A (112̄0)-oriented surface of Ag₂Cu₅ intermetallic [R3̄m] (4.0 Å thick film) was studied in MACE-MPA-0 (machine-learned potential), where its surface energy equals 1.13 J/m².
Within LDA, the (110) K₃BP₂ surface [C2/c] (12.3 Å thick film) (remark: doubtful: it includes the strain energy of another functional's geometry) is found to have a surface energy of 0.30 J/m².